DFT results

According to DFT-PBEsol, Zr2TiNi in P4/mmm has a volume of 17.6 Å³ per atom.
According to DFT-PBEsol, TaAs (tantalum arsenide) in #71 has an electron-phonon coupling constant λ of 0.604 and an electrons' mean free path at 300 K of 4.058 nm.